formula; symmetry; functional; remark; E_mix (ref. CdO and MgO, both Fm-3m) [meV/atom]
Mg3CdO4; Pm-3m; r²SCAN+D4; doubtful: it includes the strain energy of another functional's geometry; 154.8